Computed values

1. amorphous Fe62B26Ti12: r2SCAN (remark: a learned potential made the glass) harmonic vibrational heat capacity per unit mass at 500 K 0.538 kJ/(kg K), harmonic vibrational heat capacity per unit mass at 600 K 0.550 kJ/(kg K)
2. amorphous Si–Al–Hf–O–N (16.2 at.% Si, 12.5 at.% Al, 11.7 at.% Hf, 29.8 at.% O and 29.8 at.% N): r²SCAN+rVV10 (remark: a learned potential made the glass) harmonic vibrational heat capacity per unit mass at 100 K 0.143 kJ/(kg K), harmonic vibrational heat capacity per unit mass at 150 K 0.231 kJ/(kg K), harmonic vibrational heat capacity per unit mass at 200 K 0.309 kJ/(kg K), harmonic vibrational heat capacity per unit mass at 250 K 0.373 kJ/(kg K), harmonic vibrational heat capacity per unit mass at room temperature 0.425 kJ/(kg K), harmonic vibrational heat capacity per unit mass at 400 K 0.499 kJ/(kg K)
3. amorphous Si–Al–O–N (37 at.% Si, 5.5 at.% Al, 7.5 at.% O and 50 at.% N): r²SCAN+rVV10 (remark: a learned potential made the glass) harmonic vibrational heat capacity per unit mass at 100 K 0.163 kJ/(kg K), harmonic vibrational heat capacity per unit mass at 150 K 0.315 kJ/(kg K), harmonic vibrational heat capacity per unit mass at 200 K 0.458 kJ/(kg K), harmonic vibrational heat capacity per unit mass at 250 K 0.585 kJ/(kg K), harmonic vibrational heat capacity per unit mass at room temperature 0.693 kJ/(kg K), harmonic vibrational heat capacity per unit mass at 400 K 0.854 kJ/(kg K)
4. amorphous SiC:H (38 at.% Si, 38 at.% C and 24 at.% H, density 1.773 g/cm³): r²SCAN+rVV10 (remark: a learned potential made the glass) harmonic vibrational heat capacity per unit mass at 100 K 0.195 kJ/(kg K), harmonic vibrational heat capacity per unit mass at 150 K 0.371 kJ/(kg K), harmonic vibrational heat capacity per unit mass at 200 K 0.544 kJ/(kg K), harmonic vibrational heat capacity per unit mass at 250 K 0.701 kJ/(kg K), harmonic vibrational heat capacity per unit mass at room temperature 0.834 kJ/(kg K), harmonic vibrational heat capacity per unit mass at 400 K 1.03 kJ/(kg K)
5. amorphous Hf–Al–O (30.5 at.% Hf, 3.4 at.% Al and 66.1 at.% O): r²SCAN+rVV10 (remark: a learned potential made the glass) harmonic vibrational heat capacity per unit mass at 500 K 0.336 kJ/(kg K), harmonic vibrational heat capacity per unit mass at 600 K 0.347 kJ/(kg K)
6. amorphous Hf–Si–O–N (32.3 at.% Hf, 2.8 at.% Si, 54.5 at.% O and 10.4 at.% N): r²SCAN+rVV10 (remark: a learned potential made the glass) harmonic vibrational heat capacity per unit mass at 100 K 0.115 kJ/(kg K), harmonic vibrational heat capacity per unit mass at 150 K 0.169 kJ/(kg K), harmonic vibrational heat capacity per unit mass at 200 K 0.212 kJ/(kg K), harmonic vibrational heat capacity per unit mass at 250 K 0.245 kJ/(kg K), harmonic vibrational heat capacity per unit mass at room temperature 0.270 kJ/(kg K), harmonic vibrational heat capacity per unit mass at 400 K 0.302 kJ/(kg K)
7. amorphous SiSe9: r²SCAN+rVV10 (remark: a learned potential made the glass) harmonic vibrational heat capacity per unit mass at 500 K 0.329 kJ/(kg K), harmonic vibrational heat capacity per unit mass at 600 K 0.332 kJ/(kg K)
8. amorphous Sn54Al24Zn22 oxide: r²SCAN+rVV10 (remark: a learned potential made the glass) harmonic vibrational heat capacity per unit mass at 100 K 0.175 kJ/(kg K), harmonic vibrational heat capacity per unit mass at 150 K 0.266 kJ/(kg K), harmonic vibrational heat capacity per unit mass at 200 K 0.340 kJ/(kg K), harmonic vibrational heat capacity per unit mass at 250 K 0.396 kJ/(kg K), harmonic vibrational heat capacity per unit mass at room temperature 0.439 kJ/(kg K), harmonic vibrational heat capacity per unit mass at 400 K 0.494 kJ/(kg K)